First-principles data

1. free-standing HfO2 slab (parent phase: polar orthorhombic Pca21, orientation: (001), cation layers: 6), polar axis c, 1×2 cell, with 2 × (OH⁻ added on the positive face and H⁺ added on the negative face), doped with 1 Be for Hf and 1 O vacancy per 52 Å² cell, dopants in the middle layers: LDA on r2SCAN+rVV10 geometries (remark: not checked against measurements; the doped film is only metastable; sensitive to the arrangement of H; its sign can depend on which middle layer the dopants took) change on doping in the vacuum-level step (polarization's positive face minus polarization's negative face) 0.47 eV
2. free-standing HfO2 slab (parent phase: polar orthorhombic Pca21, orientation: (001), cation layers: 6), polar axis c, 1×2 cell, with 2 × (OH⁻ added on the positive face and H⁺ added on the negative face), doped with 1 Ba for Hf and 1 O vacancy per 52 Å² cell, dopants in the outermost cation layer at the polarization's negative face: r2SCAN on r2SCAN+rVV10 geometries (remark: not checked against measurements; sensitive to the arrangement of H) change on doping in the vacuum-level step (polarization's positive face minus polarization's negative face) -0.57 eV